| compound | symmetry | theory | remark | formation energy [eV per atom] |
|---|---|---|---|---|
| In$_{2}$AsP | Imma, no. 74 | vdW-DF3-opt2 | doubtful: it includes the strain energy of another functional's geometry | 0.0 |
| Ge$_{2}$Zn$_{2}$SeTe$_{3}$ | P3m1, no. 156 | r2SCAN+rVV10 | - | -0.1 |
| VFeCoRh | Pmmm | LDA | doubtful: it includes the strain energy of another functional's geometry | -0.3 |
| ZnNi$_{6}$Hf | P$\bar{6}$m2, no. 187 | HSE06 | doubtful: it includes the strain energy of another functional's geometry | -0.2 |